Calculated properties

With PBE0-D3(BJ)//ωB97X-D3(BJ), we obtain for the gas-phase ligand exchange SiF3CH3 + Al(CH3)3 → SiF2(CH3)2 + Al(CH3)2F (remark: not checked against measurements) an enthalpy of reaction at 298 K of -50.2 kJ/mol.